DFT (r2SCAN) gives the complex formed by substitutional C on the Al site and substitutional Mg on the Al site in sapphire (alumina) (net charge 0 e) a Bader partial charge q on one aluminum atom lying 4.0 Å from the defect center of 2.52 e and a Bader partial charge q on one aluminum atom lying 4.2 Å from the defect center of 2.51 e. r2SCAN on r2SCAN+rVV10 geometries gives a surface Al atom (bonded to 6 Ni and 4 Al, and to Ga of the adsorbate; level with the adsorbate-free surface's top heavy atom) beside reacted GaEt3 (split into C4H10Ga (on Al and Ni) and C2H5 (on Al and Ni)) on bare NiAl(110) (coverage 1.08 per nm²) (remark: other products may be lower) a ground-state q_Bader(Al) of 1.61 e and a Bader charge on Al in the core-hole state, including the charge of the hole of -0.04 e.